Calculated properties

tetragonal Al$_{2}$SeO$_{6}$ (space group P4$_{2}$/mnm) was studied in DFT-HSE06, where its calculated band gap equals 3.77 eV.